First-principles data

Compound, Space group, Functional, Remark, Highest-frequency Γ mode without LO–TO splitting [cm⁻¹]
Co4 Hf3 Zn1, "R3̄m, No. 166", MACE-MPA-0 (machine-learned potential), without LO-TO splitting, 205